* SrNbB4 (space group P6/mmm): PET-OMat-S (machine-learned potential) volume per atom 11.3 Å³ per atom
* barium bismuth selenide Ba2Bi2Se7 (space group Imma, orthorhombic): MACE-MPA-0 (machine-learned potential) volume per atom 33.2 Å³ per atom
* uranium silver silicide UAgSi (space group P63/mmc, hexagonal): SevenNet-l3i5 (machine-learned potential) volume per atom 19.0 Å³ per atom
* CoNiRu6 (space group Cmmm): r²SCAN (remark: doubtful) volume per atom 13.5 Å³ per atom